Simulation summary

formula & symmetry & theory & result \\
\hline
Ba3BiN & P63/mmc & Boltzmann equation in r2SCAN & relative coherence contribution to the lattice thermal conductivity at 300 K (BTE, r2SCAN) 9.67 %; ratio of maximum to minimum directional lattice thermal conductivity at 300 K from the Boltzmann transport equation with the r2SCAN functional 3.31; lattice thermal conductivity along the least conductive direction at 300 K (BTE, r2SCAN) 0.71 W m-1 K-1; average relative linewidth ⟨Γ/ω⟩ at 300 K from the r2SCAN phonon Boltzmann equation 5.05 %; mean κ_lat at T = 300 K obtained by solving the phonon Boltzmann equation with r2SCAN force constants 1.26 W m-1 K-1 \\
Rb₅AuI₄ & I4/mmm, tetragonal & r2SCAN+rVV10 & enthalpy of formation -1.39 eV per atom \\
Ba₂CaMoO₆ & I4/m, tetragonal & r2SCAN & enthalpy of formation -2.95 eV per atom \\
La3Al2 & Imm2 & r2SCAN & calculated bandgap energy 0.00 eV \\
ε-Ag₃Sn & - & r2SCAN & net magnetic moment μ 0.00 μ_B/atom \\
Mg5Se4S & Immm & HSE06 & enthalpy of formation -1.43 eV per atom \\
Nb2RuB2 & P4/mnc & r2SCAN & electrical resistivity due to phonon scattering at 300 K in the direction of highest conductivity (r²SCAN plus any spin-orbit coupling correction) 65.15 μΩ·cm \\
Ni₃Cu₄Zn & C2/m, monoclinic & r2SCAN & root-mean-square Fermi speed ⟨v_F²⟩^(1/2) 4.73 10⁵ m/s; plasma frequency for light polarized along a 4.86 eV; plasma frequency along the b axis 5.55 eV; ħω_p,c 5.27 eV \\